Relaxed structures from a DFT study of these cases:
- an O vacancy with added H near the interface of orthorhombic Hf0.5Zr0.5O2(100) on amorphous SiO2
- an O vacancy near the interface of orthorhombic Hf0.5Zr0.5O2(100) on amorphous SiO2

They can include metastable forms and reference structures, such as a clean host or a free molecule. Learned potentials proposed many of the starting structures, and made any amorphous part.

A periodic cell (HHf25O173Si37Zr25, charge +3), relaxed in r2SCAN:
261
Lattice="11.3069 0 0 0.0483 11.343 0 0 0 25.8547" pbc="T T T"
O 11.182 10.26 0.028
O 2.857 5.992 0.138
O 6.729 1.032 0.154
O 4.936 7.633 0.195
O 9.298 1.846 0.302
O 0.323 6.74 0.308
O 7.253 8.807 0.255
O 4.847 4.058 0.435
O 2.442 10.896 0.379
Zr 2.44 1.81 0.927
Zr 9.12 4.08 0.924
Hf 1.079 4.931 0.902
Hf 3.541 9.25 1.006
Zr 4.633 5.823 1.24
Zr 11.287 8.576 1.152
Zr 6.829 10.662 1.261
Hf 10.47 0.572 1.428
Hf 5.921 2.731 1.358
Hf 8.227 7.357 1.375
O 4.261 1.541 1.798
O 10.924 3.648 1.831
O 6.585 6.14 1.847
O 8.798 10.69 1.757
O 1.852 8.414 1.883
O 7.702 3.281 2.441
O 5.338 10.066 2.44
O 0.94 1.046 2.478
O 2.042 3.367 2.453
O 9.917 7.884 2.538
O 8.904 5.562 2.566
O 4.174 7.887 2.625
O 6.52 0.978 2.74
O 3.255 5.55 2.667
O 11.044 10.189 2.689
O 0.724 6.079 2.933
O 7.487 8.613 2.978
O 9.796 1.57 3.13
O 5.305 3.926 3.055
O 3.017 10.686 3.086
Zr 4.616 0.479 3.606
Zr 0.28 2.793 3.601
Zr 7.055 5.06 3.612
Zr 2.431 7.292 3.571
Zr 9.266 9.645 3.689
Hf 5.64 8.558 3.944
Hf 7.96 1.779 4.006
Hf 3.429 4.021 3.994
Hf 10.318 6.249 3.971
Hf 1.254 10.844 3.978
O 3.476 1.917 4.5
O 10.345 4.179 4.527
O 5.824 6.493 4.473
O 1.234 8.742 4.502
O 8.106 11.06 4.578
O 9.581 8.023 5.031
O 0.503 1.229 5.078
O 7.305 3.506 5.086
O 2.749 5.769 5.12
O 5.059 10.308 5.089
O 1.68 3.498 5.25
O 8.467 5.757 5.17
O 3.928 8.054 5.24
O 6.143 1.267 5.294
O 10.671 10.327 5.282
O 4.642 4.187 5.742
O 0.172 6.448 5.732
O 6.961 8.784 5.675
O 9.151 1.945 5.811
O 2.432 11.009 5.782
Zr 9.13 4.033 6.25
Zr 4.564 6.294 6.231
Zr 0.093 8.571 6.226
Zr 6.853 10.878 6.245
Zr 2.33 1.74 6.288
Hf 8.098 7.331 6.492
Hf 10.366 0.551 6.622
Hf 5.858 2.834 6.64
Hf 1.387 5.074 6.627
Hf 3.661 9.634 6.606
O 6.421 6.099 7.072
O 1.948 8.496 7.133
O 10.961 3.906 7.21
O 4.154 1.64 7.263
O 8.611 10.786 7.337
O 9.872 7.888 7.609
O 0.815 1.081 7.659
O 3.16 5.611 7.715
O 7.634 3.421 7.752
O 8.8 5.622 7.793
O 4.314 7.934 7.83
O 11.043 10.13 7.81
O 5.463 10.184 7.767
O 6.551 1.177 7.895
O 2.031 3.322 7.966
O 0.779 6.207 8.34
O 7.478 8.314 8.262
O 3.087 10.752 8.438
O 9.754 1.632 8.492
O 5.263 3.908 8.46
Zr 9.183 9.467 8.793
Zr 0.198 2.823 8.943
Zr 6.933 5.204 8.867
Zr 2.507 7.398 8.851
Zr 4.848 0.538 8.985
Hf 10.253 6.266 9.118
Hf 1.211 10.79 9.114
Hf 5.683 8.643 9.247
Hf 7.943 2.013 9.277
Hf 3.449 4.015 9.34
O 1.164 8.77 9.635
O 5.708 6.604 9.68
O 10.27 4.259 9.825
O 3.74 1.926 10.088
O 0.552 1.145 10.2
O 9.715 7.979 10.168
O 6.746 0.757 10.325
O 2.731 5.781 10.277
O 10.422 10.386 10.344
O 8.396 5.892 10.368
O 3.836 8.142 10.449
O 7.24 3.595 10.518
O 5.032 10.287 10.537
O 1.641 3.475 10.626
O 7.472 9.249 10.552
O 0.051 6.481 11.008
O 9.202 2.122 11.135
O 4.666 4.353 11.12
O 2.201 10.852 11.124
Zr 4.416 6.439 11.445
Zr 0.151 8.613 11.408
Zr 2.248 1.564 11.498
Zr 9.05 4.238 11.508
Hf 10.289 0.515 11.692
Hf 8.314 7.575 11.652
Zr 6.634 10.706 11.845
Hf 1.291 5.257 11.891
O 6.423 6.613 12.086
O 1.849 8.236 12.242
Hf 5.866 3.292 12.346
Hf 3.341 9.558 12.284
O 10.886 3.987 12.503
O 0.428 1.522 12.716
O 8.515 11.324 12.652
O 9.841 8.245 12.824
O 5.976 1.358 12.91
O 3.053 5.872 12.9
O 8.84 5.916 12.912
O 3.409 1.104 13.034
O 10.978 10.355 12.963
O 4.606 7.915 13.098
O 7.16 8.788 13.062
O 1.915 3.421 13.34
O 5.106 10.486 13.263
O 7.382 4.064 13.38
Si 6.148 7.579 13.421
Si 0.331 2.943 13.474
H 8.563 11.031 13.579
Si 4.753 0.657 13.806
O 4.527 3.562 13.754
O 0.802 5.947 13.756
Si 10.357 9.264 14.012
O 2.619 9.955 14.098
Si 7.898 5.441 14.17
Si 2.262 6.221 14.361
Si 3.114 3.627 14.526
O 6.724 6.553 14.556
O 0.306 8.684 14.793
O 10.99 2.769 14.882
O 9.172 9.63 15.064
O 2.585 7.559 15.166
Si 1.865 9.013 15.161
O 2.816 5.006 15.281
O 4.844 0.88 15.403
O 8.728 5.17 15.499
O 2.838 2.421 15.554
O 0.352 0.377 15.944
Si 11.035 1.836 16.213
Si 4.119 1.952 16.436
O 9.559 7.465 16.476
O 9.48 1.636 16.59
O 5.013 3.307 16.595
Si 9.196 9.038 16.636
O 1.769 9.64 16.655
Si 9.452 5.883 16.787
O 10.835 5.095 17.067
Si 0.552 10.597 17.134
O 0.538 2.694 17.304
O 7.483 3.168 17.294
O 10.431 9.818 17.334
O 7.764 9.225 17.401
Si 6.044 3.687 17.796
O 3.722 1.438 17.911
Si 8.675 2.252 17.855
Si 11.095 3.873 18.129
O 8.657 5.656 18.148
O 6.117 5.258 18.189
O 0.833 0.054 18.492
O 8.051 1.024 18.675
O 9.728 3.172 18.684
Si 7.064 8.985 18.897
O 5.594 2.813 19.074
Si 7.362 5.894 19.057
O 5.449 9.09 19.169
O 0.708 4.348 19.332
O 7.358 7.469 19.323
Si 4.301 1.892 19.385
O 1.302 6.924 19.679
O 7.776 10.042 19.882
Si 8.447 0.135 19.964
O 0.546 9.396 20.018
Si 0.317 10.979 19.958
O 10.072 11.302 20.035
O 4.776 0.574 20.156
O 3.319 2.687 20.412
Si 1.184 5.462 20.369
O 3.073 8.777 20.426
O 7.493 5.117 20.457
Si 1.539 8.268 20.559
Si 4.683 8.817 20.6
O 2.638 5.126 20.957
O 0.997 0.434 21.137
O 5.096 4.402 21.218
O 8.007 0.947 21.26
O 5.184 7.452 21.326
Si 3.588 3.938 21.445
O 0.168 5.544 21.632
Si 4.723 0.174 21.731
Si 6.599 4.647 21.719
O 5.09 9.946 21.696
O 1.039 7.972 22.083
O 7.225 3.287 22.299
O 3.284 0.424 22.367
Si 7.253 1.688 22.438
Si 1.712 0.644 22.551
O 5.772 1.061 22.582
Si 0.429 6.638 22.799
O 6.502 5.798 22.859
Si 5.457 7.036 22.869
O 3.402 3.681 23.046
O 1.416 2.12 23.155
O 4.077 6.691 23.635
O 10.38 6.757 23.668
O 6.159 8.243 23.723
O 1.248 10.911 23.669
O 8.118 1.398 23.785
O 1.587 6.209 23.836
Si 2.533 2.836 24.116
Si 2.805 6.926 24.63
O 3.331 1.718 24.967
Si 10.178 6.414 25.245
O 2.628 8.452 25.162
Si 5.881 8.666 25.23
Si 1.14 11.086 25.249
Si 7.928 1.873 25.282
O 1.882 3.557 25.481
O 10.679 4.755 25.503
O 7.428 3.372 25.662
O 5.204 10.084 25.65
O 0.598 1.208 25.799
O 8.637 5.864 25.807
O 9.672 7.962 25.845

A periodic cell (HHf25O173Si37Zr25, charge +3), relaxed in r2SCAN:
261
Lattice="11.3069 0 0 0.0483 11.343 0 0 0 25.8547" pbc="T T T"
O 11.173 10.268 0.025
O 2.863 5.987 0.142
O 6.736 1.03 0.173
O 4.943 7.631 0.187
O 9.302 1.841 0.291
O 0.327 6.735 0.307
O 7.261 8.804 0.252
O 2.439 10.888 0.362
O 4.852 4.047 0.453
Zr 2.454 1.807 0.925
Zr 9.127 4.073 0.923
Hf 1.085 4.928 0.901
Hf 3.544 9.245 0.987
Zr 11.297 8.579 1.138
Zr 4.647 5.824 1.233
Zr 6.84 10.652 1.261
Hf 10.479 0.58 1.427
Hf 5.935 2.725 1.375
Hf 8.239 7.349 1.37
O 4.275 1.53 1.796
O 10.934 3.636 1.829
O 6.6 6.129 1.843
O 8.807 10.694 1.759
O 1.859 8.411 1.878
O 5.355 10.063 2.437
O 0.956 1.045 2.47
O 7.723 3.274 2.452
O 2.061 3.367 2.461
O 9.934 7.88 2.528
O 8.921 5.559 2.562
O 4.184 7.89 2.613
O 3.29 5.544 2.675
O 11.058 10.188 2.675
O 6.529 0.979 2.773
O 0.746 6.067 2.929
O 7.502 8.614 2.969
O 9.811 1.567 3.144
O 5.33 3.906 3.077
O 3.037 10.684 3.065
Zr 4.624 0.471 3.607
Zr 0.3 2.8 3.597
Zr 7.071 5.056 3.618
Zr 2.451 7.286 3.562
Zr 9.275 9.646 3.673
Hf 5.651 8.557 3.936
Hf 7.977 1.776 4.031
Hf 3.455 4.016 4.003
Hf 10.336 6.252 3.963
Hf 1.278 10.836 3.955
O 3.503 1.915 4.505
O 10.369 4.184 4.533
O 5.835 6.494 4.457
O 1.265 8.738 4.495
O 8.143 11.062 4.59
O 9.604 8.029 5.023
O 0.529 1.222 5.052
O 7.333 3.51 5.107
O 2.776 5.766 5.122
O 5.077 10.312 5.079
O 8.489 5.765 5.156
O 3.948 8.059 5.236
O 10.711 10.315 5.246
O 1.702 3.495 5.259
O 6.205 1.261 5.371
O 0.193 6.451 5.729
O 6.976 8.784 5.663
O 9.191 1.959 5.846
O 4.679 4.184 5.755
O 2.445 11.017 5.774
Zr 4.585 6.309 6.238
Zr 0.128 8.567 6.224
Zr 2.352 1.741 6.295
Zr 9.155 4.051 6.256
Zr 6.872 10.854 6.272
Hf 10.411 0.525 6.533
Hf 8.13 7.34 6.474
Hf 1.419 5.087 6.628
Hf 3.682 9.641 6.602
Hf 5.878 2.846 6.674
O 6.451 6.105 7.037
O 1.971 8.497 7.13
O 10.978 3.902 7.225
O 4.181 1.666 7.251
O 8.649 10.777 7.301
O 0.783 1.139 7.647
O 9.896 7.905 7.603
O 3.193 5.634 7.714
O 7.681 3.411 7.794
O 8.838 5.646 7.777
O 4.33 7.956 7.832
O 5.45 10.201 7.753
O 11.079 10.156 7.783
O 2.072 3.361 7.962
O 6.568 1.127 8.063
O 0.814 6.22 8.34
O 7.491 8.309 8.251
O 3.078 10.783 8.428
O 5.308 3.907 8.475
O 9.698 1.558 8.558
Zr 9.179 9.472 8.786
Zr 6.977 5.279 8.858
Zr 2.539 7.426 8.866
Zr 4.792 0.581 9.041
Zr 0.304 2.922 8.978
Hf 10.289 6.318 9.125
Hf 1.218 10.824 9.121
H 10.047 0.872 9.152
Hf 5.702 8.692 9.258
Hf 7.781 2.127 9.43
Hf 3.498 4.04 9.363
O 5.701 6.613 9.648
O 1.178 8.805 9.637
O 10.307 4.312 9.816
O 3.598 1.952 10.04
O 0.558 1.21 10.17
O 9.777 8.054 10.171
O 2.767 5.812 10.274
O 8.449 5.993 10.341
O 10.4 10.522 10.262
O 7.26 3.79 10.493
O 3.886 8.187 10.469
O 7.499 9.32 10.514
O 5.149 10.377 10.47
O 1.63 3.538 10.622
O 6.342 1.334 10.656
O 0.066 6.522 11.017
O 9.16 2.204 11.091
O 4.685 4.312 11.12
O 2.168 10.855 11.145
Zr 4.452 6.428 11.445
Zr 0.179 8.671 11.43
Zr 2.209 1.579 11.544
Zr 9.072 4.329 11.51
Hf 8.322 7.662 11.633
Hf 10.188 0.516 11.755
Hf 1.301 5.291 11.898
O 6.446 6.702 12.026
Zr 6.675 10.773 11.979
Hf 5.91 3.079 12.234
O 1.859 8.222 12.249
Hf 3.332 9.568 12.336
O 8.49 11.291 12.368
O 10.89 4.024 12.514
O 0.387 1.554 12.719
O 9.845 8.27 12.811
O 3.07 5.88 12.884
O 8.813 5.952 12.902
O 10.989 10.355 12.949
O 3.467 1.055 12.996
O 4.596 7.902 13.106
O 7.154 8.821 13.071
O 6.063 1.276 13.214
O 1.935 3.404 13.302
O 7.378 4.039 13.259
O 5.076 10.433 13.317
Si 6.149 7.6 13.403
Si 0.333 2.974 13.485
O 4.56 3.469 13.665
O 0.838 5.91 13.787
Si 4.739 0.592 13.912
Si 10.314 9.297 14.015
Si 7.85 5.404 14.115
O 2.581 9.944 14.124
Si 2.306 6.202 14.367
Si 3.177 3.596 14.467
O 6.678 6.516 14.503
O 0.273 8.688 14.778
O 11.015 2.791 14.9
O 9.142 9.594 15.082
O 2.923 4.984 15.235
O 2.566 7.547 15.183
Si 1.823 8.991 15.179
O 4.695 0.757 15.515
O 2.809 2.422 15.513
O 8.671 5.127 15.454
O 0.316 0.358 15.949
Si 11.021 1.83 16.213
Si 4.021 1.919 16.469
O 9.528 7.418 16.467
O 9.461 1.652 16.575
O 4.973 3.239 16.6
Si 9.171 8.995 16.631
O 1.727 9.617 16.671
Si 9.397 5.834 16.75
O 10.778 5.044 17.044
Si 0.505 10.575 17.14
O 0.52 2.666 17.326
O 7.441 3.127 17.319
O 10.399 9.777 17.348
O 7.74 9.18 17.401
Si 5.995 3.634 17.803
Si 8.653 2.225 17.857
O 3.585 1.464 17.951
Si 11.06 3.849 18.13
O 8.591 5.607 18.103
O 6.057 5.208 18.196
O 0.783 0.042 18.494
O 8.056 0.975 18.665
O 9.699 3.145 18.699
Si 7.049 8.948 18.893
Si 7.316 5.852 19.037
O 5.535 2.766 19.083
O 5.436 9.073 19.168
O 0.675 4.353 19.321
O 7.321 7.425 19.315
Si 4.225 1.875 19.408
O 1.281 6.922 19.678
O 7.768 9.998 19.883
Si 8.429 0.098 19.967
O 0.543 9.394 20.044
Si 0.297 10.972 19.97
O 10.051 11.274 20.085
O 4.695 0.542 20.156
O 7.473 5.08 20.44
Si 1.164 5.457 20.36
O 3.069 8.76 20.426
O 3.277 2.674 20.461
Si 1.535 8.258 20.564
Si 4.677 8.803 20.6
O 2.621 5.126 20.948
O 0.992 0.449 21.128
O 5.077 4.393 21.219
O 7.963 0.919 21.251
O 5.179 7.438 21.326
Si 3.567 3.944 21.459
O 0.159 5.532 21.633
Si 4.692 0.152 21.733
Si 6.585 4.628 21.71
O 5.085 9.929 21.699
O 1.05 7.954 22.092
O 7.207 3.268 22.297
O 3.264 0.386 22.396
Si 7.224 1.67 22.432
Si 1.695 0.642 22.548
O 5.738 1.055 22.572
Si 0.432 6.622 22.799
O 6.502 5.782 22.851
Si 5.461 7.023 22.865
O 3.389 3.704 23.062
O 1.416 2.12 23.157
O 4.082 6.681 23.638
O 10.384 6.748 23.668
O 6.169 8.228 23.719
O 1.209 10.914 23.662
O 8.088 1.381 23.784
O 1.588 6.188 23.84
Si 2.531 2.835 24.119
Si 2.807 6.912 24.626
O 3.335 1.717 24.964
Si 10.183 6.407 25.243
O 2.627 8.44 25.155
Si 5.892 8.662 25.222
Si 1.131 11.091 25.242
Si 7.925 1.868 25.28
O 1.887 3.551 25.489
O 10.685 4.749 25.506
O 5.213 10.08 25.642
O 7.431 3.368 25.669
O 0.603 1.213 25.8
O 8.643 5.857 25.804
O 9.678 7.957 25.839

A periodic cell (HHf25O173Si37Zr25, charge +3), relaxed in r2SCAN:
261
Lattice="11.3069 0 0 0.0483 11.343 0 0 0 25.8547" pbc="T T T"
O 11.169 10.263 0.037
O 2.856 5.986 0.136
O 6.727 1.029 0.169
O 4.936 7.629 0.186
O 7.253 8.807 0.249
O 9.294 1.841 0.292
O 0.322 6.74 0.308
O 4.849 4.055 0.435
O 2.434 10.889 0.37
Zr 2.438 1.807 0.929
Zr 9.117 4.075 0.92
Hf 1.077 4.931 0.905
Hf 3.536 9.239 0.98
Zr 4.634 5.821 1.236
Zr 11.284 8.576 1.153
Zr 6.826 10.654 1.265
Hf 10.463 0.577 1.432
Hf 5.92 2.728 1.362
Hf 8.226 7.356 1.369
O 4.258 1.542 1.8
O 10.921 3.644 1.832
O 6.587 6.139 1.84
O 8.795 10.698 1.762
O 1.851 8.416 1.877
O 7.702 3.278 2.439
O 5.326 10.07 2.431
O 0.935 1.048 2.483
O 2.042 3.367 2.459
O 9.913 7.885 2.535
O 8.906 5.562 2.563
O 4.172 7.888 2.611
O 3.253 5.552 2.663
O 11.041 10.191 2.693
O 6.512 0.981 2.763
O 0.724 6.081 2.931
O 7.483 8.628 2.964
O 9.794 1.573 3.141
O 5.304 3.931 3.054
O 3.009 10.7 3.096
Zr 4.602 0.479 3.61
Zr 0.281 2.796 3.603
Zr 7.056 5.06 3.609
Zr 2.434 7.297 3.565
Zr 9.265 9.65 3.688
Hf 5.635 8.565 3.929
Hf 7.958 1.776 4.019
Hf 3.429 4.026 3.993
Hf 10.319 6.255 3.968
Hf 1.246 10.853 3.984
O 3.487 1.929 4.513
O 10.347 4.183 4.53
O 5.822 6.499 4.457
O 1.237 8.747 4.497
O 8.116 11.062 4.582
O 9.589 8.031 5.027
O 0.503 1.237 5.085
O 7.311 3.508 5.081
O 2.757 5.774 5.119
O 5.066 10.313 5.077
O 8.47 5.764 5.161
O 3.93 8.066 5.227
O 6.175 1.261 5.348
O 1.68 3.506 5.252
O 10.681 10.337 5.291
O 4.661 4.197 5.736
O 0.174 6.448 5.733
O 6.966 8.784 5.661
O 9.16 1.951 5.844
O 2.429 11.024 5.789
Zr 9.136 4.042 6.242
Zr 4.575 6.314 6.222
Zr 0.112 8.572 6.227
Zr 2.321 1.75 6.298
Zr 6.863 10.857 6.256
Hf 8.113 7.341 6.482
Hf 10.363 0.543 6.634
Hf 5.84 2.848 6.642
Hf 1.398 5.081 6.631
Hf 3.666 9.649 6.601
O 6.433 6.112 7.048
O 1.964 8.49 7.125
O 4.163 1.662 7.25
O 10.953 3.917 7.229
O 8.634 10.779 7.326
O 9.887 7.888 7.601
O 0.785 1.105 7.678
O 7.628 3.427 7.736
O 3.182 5.616 7.708
O 5.448 10.204 7.739
O 8.807 5.627 7.788
O 4.335 7.952 7.816
O 11.07 10.128 7.815
O 6.567 1.136 8.006
O 2.029 3.338 7.955
O 7.501 8.325 8.249
O 0.803 6.212 8.349
O 3.084 10.769 8.443
O 5.281 3.906 8.462
O 9.703 1.615 8.637
Zr 9.215 9.471 8.797
Zr 6.946 5.25 8.865
Zr 2.552 7.414 8.851
Zr 4.802 0.58 9.023
Zr 0.203 2.844 8.965
Hf 10.27 6.264 9.105
Hf 1.21 10.802 9.145
Hf 5.707 8.688 9.227
Hf 7.864 2.092 9.271
Hf 3.457 4.036 9.33
O 5.706 6.619 9.647
O 1.234 8.764 9.649
O 10.236 4.245 9.847
O 3.643 1.962 10.04
O 9.772 7.996 10.145
O 0.558 1.177 10.223
O 2.761 5.81 10.275
O 10.583 10.329 10.338
O 8.414 6.002 10.359
O 5.176 10.363 10.445
O 7.328 3.733 10.474
O 3.899 8.187 10.457
O 7.536 9.336 10.499
O 6.434 1.274 10.601
O 1.628 3.518 10.617
O 0.039 6.454 11.023
O 4.7 4.333 11.088
O 2.231 10.88 11.156
O 9.126 2.206 11.378
Zr 4.455 6.446 11.435
Zr 0.192 8.565 11.41
Zr 2.254 1.599 11.538
Zr 9.056 4.429 11.564
Hf 8.31 7.699 11.619
Hf 10.371 0.406 11.718
H 8.459 1.749 11.934
Hf 1.331 5.262 11.898
Zr 6.693 10.808 11.9
O 6.451 6.72 12.033
Hf 5.908 3.124 12.191
O 8.561 11.316 12.211
O 1.887 8.205 12.252
Hf 3.344 9.568 12.338
O 10.899 4.029 12.518
O 0.445 1.552 12.73
O 9.845 8.308 12.791
O 3.098 5.875 12.884
O 8.822 6.011 12.943
O 3.525 1.135 12.995
O 11.03 10.37 13.014
O 4.603 7.927 13.105
O 7.161 8.85 13.057
O 6.126 1.317 13.172
O 7.384 4.093 13.228
O 1.949 3.428 13.303
O 5.1 10.481 13.266
Si 6.154 7.633 13.401
Si 0.347 2.975 13.481
O 4.592 3.514 13.654
O 0.859 5.924 13.777
Si 4.798 0.636 13.882
Si 10.332 9.284 14.029
Si 7.838 5.445 14.134
O 2.588 9.954 14.122
Si 2.325 6.211 14.361
Si 3.204 3.615 14.459
O 6.671 6.555 14.514
O 0.287 8.658 14.782
O 11.023 2.784 14.893
O 9.153 9.581 15.087
O 2.937 4.995 15.238
O 2.593 7.555 15.178
Si 1.836 8.992 15.177
O 4.761 0.79 15.487
O 2.847 2.43 15.497
O 8.644 5.135 15.473
O 0.324 0.354 15.95
Si 11.031 1.827 16.209
Si 4.062 1.931 16.453
O 9.534 7.413 16.477
O 9.47 1.651 16.571
O 4.999 3.26 16.597
Si 9.179 8.99 16.641
O 1.734 9.617 16.669
Si 9.398 5.83 16.764
O 10.776 5.03 17.032
Si 0.514 10.574 17.144
O 0.534 2.664 17.318
O 7.461 3.134 17.324
O 7.748 9.178 17.408
O 10.409 9.775 17.351
Si 6.015 3.643 17.808
O 3.621 1.463 17.929
Si 8.666 2.221 17.857
Si 11.07 3.843 18.125
O 8.613 5.608 18.13
O 6.077 5.216 18.203
O 0.788 0.042 18.497
O 8.063 0.97 18.659
O 9.716 3.133 18.701
Si 7.054 8.949 18.9
O 5.55 2.77 19.082
Si 7.331 5.855 19.054
O 5.439 9.07 19.168
O 0.683 4.357 19.313
O 7.333 7.429 19.328
Si 4.239 1.877 19.397
O 1.288 6.922 19.677
O 7.77 10.002 19.887
Si 8.431 0.101 19.968
O 0.541 9.391 20.038
Si 0.298 10.97 19.972
O 10.053 11.276 20.088
O 4.699 0.544 20.152
O 3.283 2.678 20.443
Si 1.166 5.458 20.36
O 3.068 8.764 20.426
O 7.478 5.082 20.455
Si 1.535 8.259 20.564
Si 4.677 8.803 20.6
O 2.619 5.123 20.952
O 0.992 0.44 21.134
O 7.959 0.929 21.244
O 5.078 4.392 21.221
O 5.177 7.437 21.325
Si 3.567 3.939 21.455
O 0.153 5.536 21.627
Si 4.691 0.153 21.73
Si 6.583 4.627 21.721
O 5.085 9.931 21.695
O 1.045 7.955 22.089
O 7.204 3.268 22.307
O 3.263 0.387 22.394
Si 7.223 1.669 22.434
Si 1.694 0.637 22.555
O 5.737 1.055 22.572
Si 0.425 6.624 22.796
O 6.496 5.782 22.857
Si 5.454 7.023 22.865
O 3.386 3.692 23.058
O 1.41 2.115 23.161
O 4.074 6.679 23.632
O 10.378 6.751 23.667
O 6.161 8.23 23.717
O 1.21 10.91 23.671
O 8.087 1.374 23.783
O 1.58 6.187 23.836
Si 2.525 2.834 24.122
Si 2.8 6.91 24.622
O 3.327 1.717 24.971
O 2.624 8.44 25.148
Si 10.177 6.411 25.244
Si 5.884 8.662 25.221
Si 7.92 1.865 25.278
Si 1.125 11.086 25.251
O 1.877 3.552 25.49
O 10.678 4.753 25.506
O 5.203 10.079 25.639
O 7.425 3.366 25.658
O 0.593 1.209 25.806
O 8.635 5.861 25.804
O 9.671 7.96 25.842
